{"formula": "Mo4S5Se3", "sg": "Pm, #6", "case": "-0.8% isotropic strain within the (001) plane", "xc": "PBE+D3(BJ)", "unit-cell edge length a [Å]": 5.485, "b lattice parameter [Å]": 3.171, "lattice parameter c [Å]": 12.40, "ρ [g/cm³]": 6.014, "mean nearest-neighbor separation [Å]": 2.423, "shortest center-to-vertex distance in the Se coordination polyhedron [Å]": 2.514}
{"formula": "Ga4Sb3Bi", "sg": "P-43m, #215", "xc": "PET-OMAD-S (machine-learned potential)", "atomic volume [Å3/atom]": 29.3}